1. 3C-SiC [F-43m], Ge migration by the interstitial mechanism, path: the lowest for long-range travel, charge 0: DFT-r2SCAN (remark: a rival form or path lies close; not checked against measurements) ΔP_min, lowest principal value of the transition-state elastic dipole tensor less the orientational average of the ground-state one (P > 0 for expansion) -21.4 eV, intermediate principal value of the saddle-point elastic dipole tensor relative to the orientation-averaged ground state (positive = expansive) -9.8 eV, largest eigenvalue of ΔP_ij = P_ij(saddle) − ⟨P_ij(ground state)⟩ averaged over orientations (positive for lattice expansion) 10.6 eV
2. CaF2-type CoSi2, migration of the Zr_Co–Va_Co pair, path: the lowest for long-range travel: DFT-r2SCAN (remark: a rival form or path lies close; not checked against measurements) ΔP_min, lowest principal value of the transition-state elastic dipole tensor less the orientational average of the ground-state one (P > 0 for expansion) -4.6 eV, intermediate principal value of the saddle-point elastic dipole tensor relative to the orientation-averaged ground state (positive = expansive) 4.0 eV, largest eigenvalue of ΔP_ij = P_ij(saddle) − ⟨P_ij(ground state)⟩ averaged over orientations (positive for lattice expansion) 8.0 eV
3. rutile GeO2 [P4_2/mnm], P_i diffusion, path: the lowest for long-range travel, charge +3: DFT-r2SCAN (remark: not checked against measurements) ΔP_min, lowest principal value of the transition-state elastic dipole tensor less the orientational average of the ground-state one (P > 0 for expansion) -12.2 eV, intermediate principal value of the saddle-point elastic dipole tensor relative to the orientation-averaged ground state (positive = expansive) 1.8 eV, largest eigenvalue of ΔP_ij = P_ij(saddle) − ⟨P_ij(ground state)⟩ averaged over orientations (positive for lattice expansion) 10.2 eV
4. alpha-quartz SiO2, Na_i diffusion, path: the lowest for long-range travel along one line, charge +1: DFT-r2SCAN (remark: not checked against measurements) ΔP_min, lowest principal value of the transition-state elastic dipole tensor less the orientational average of the ground-state one (P > 0 for expansion) -2.4 eV, intermediate principal value of the saddle-point elastic dipole tensor relative to the orientation-averaged ground state (positive = expansive) 0.4 eV, largest eigenvalue of ΔP_ij = P_ij(saddle) − ⟨P_ij(ground state)⟩ averaged over orientations (positive for lattice expansion) 2.8 eV
5. body-centered cubic W, B_i diffusion, path: the lowest for long-range travel: DFT-PBEsol (remark: this method missed its lab check) ΔP_min, lowest principal value of the transition-state elastic dipole tensor less the orientational average of the ground-state one (P > 0 for expansion) -12.0 eV, intermediate principal value of the saddle-point elastic dipole tensor relative to the orientation-averaged ground state (positive = expansive) 8.5 eV, largest eigenvalue of ΔP_ij = P_ij(saddle) − ⟨P_ij(ground state)⟩ averaged over orientations (positive for lattice expansion) 8.5 eV
6. θ-TaN [P-6m2], F migration by the vacancy mechanism, path: the lowest for long-range travel within one plane, on N's site, paired with a vacancy of N: DFT-PBEsol (remark: a rival form or path lies close; a doubtful electronic state; not checked against measurements) ΔP_min, lowest principal value of the transition-state elastic dipole tensor less the orientational average of the ground-state one (P > 0 for expansion) -1.0 eV, intermediate principal value of the saddle-point elastic dipole tensor relative to the orientation-averaged ground state (positive = expansive) 7.8 eV, largest eigenvalue of ΔP_ij = P_ij(saddle) − ⟨P_ij(ground state)⟩ averaged over orientations (positive for lattice expansion) 10.1 eV
7. C54-TiSi2, B_i diffusion, path: the lowest for long-range travel along one line: DFT-r2SCAN (remark: not checked against measurements) ΔP_min, lowest principal value of the transition-state elastic dipole tensor less the orientational average of the ground-state one (P > 0 for expansion) -0.8 eV, intermediate principal value of the saddle-point elastic dipole tensor relative to the orientation-averaged ground state (positive = expansive) 4.7 eV, largest eigenvalue of ΔP_ij = P_ij(saddle) − ⟨P_ij(ground state)⟩ averaged over orientations (positive for lattice expansion) 8.5 eV
8. diamond-cubic Ge, H_i diffusion, path: the lowest for long-range travel, charge +1: DFT-HSE06 (remark: the same calculation in r2SCAN missed its lab check) ΔP_min, lowest principal value of the transition-state elastic dipole tensor less the orientational average of the ground-state one (P > 0 for expansion) -2.9 eV, intermediate principal value of the saddle-point elastic dipole tensor relative to the orientation-averaged ground state (positive = expansive) -2.8 eV, largest eigenvalue of ΔP_ij = P_ij(saddle) − ⟨P_ij(ground state)⟩ averaged over orientations (positive for lattice expansion) -1.4 eV
9. monoclinic Ga2O3, migration of the Sc_Ga–Va_Ga pair, path: the lowest for long-range travel along one line, charge -3: DFT-r2SCAN (remark: depends on the cell's size; a rival form or path lies close; not checked against measurements) ΔP_min, lowest principal value of the transition-state elastic dipole tensor less the orientational average of the ground-state one (P > 0 for expansion) -3.7 eV, intermediate principal value of the saddle-point elastic dipole tensor relative to the orientation-averaged ground state (positive = expansive) 3.3 eV, largest eigenvalue of ΔP_ij = P_ij(saddle) − ⟨P_ij(ground state)⟩ averaged over orientations (positive for lattice expansion) 17.9 eV
10. C [Fd-3m], Al_i diffusion, path: the lowest for long-range travel, charge +3: DFT-PBEsol (remark: the same calculation in r2SCAN missed its lab check) ΔP_min, lowest principal value of the transition-state elastic dipole tensor less the orientational average of the ground-state one (P > 0 for expansion) -18.9 eV, intermediate principal value of the saddle-point elastic dipole tensor relative to the orientation-averaged ground state (positive = expansive) 15.9 eV, largest eigenvalue of ΔP_ij = P_ij(saddle) − ⟨P_ij(ground state)⟩ averaged over orientations (positive for lattice expansion) 15.9 eV
11. body-centered cubic Mo, migration of the Si_Mo–Va_Mo pair, path: the lowest for long-range travel: RPBE (remark: a rival form or path lies close; the same calculation in PBEsol missed its lab check) ΔP_min, lowest principal value of the transition-state elastic dipole tensor less the orientational average of the ground-state one (P > 0 for expansion) -4.2 eV, intermediate principal value of the saddle-point elastic dipole tensor relative to the orientation-averaged ground state (positive = expansive) 0.9 eV, largest eigenvalue of ΔP_ij = P_ij(saddle) − ⟨P_ij(ground state)⟩ averaged over orientations (positive for lattice expansion) 2.8 eV
12. hexagonal GaN, Pd_i diffusion, path: the lowest for long-range travel within one plane, charge 0: DFT-r2SCAN (remark: not checked against measurements) ΔP_min, lowest principal value of the transition-state elastic dipole tensor less the orientational average of the ground-state one (P > 0 for expansion) -4.7 eV, intermediate principal value of the saddle-point elastic dipole tensor relative to the orientation-averaged ground state (positive = expansive) -1.4 eV, largest eigenvalue of ΔP_ij = P_ij(saddle) − ⟨P_ij(ground state)⟩ averaged over orientations (positive for lattice expansion) 5.2 eV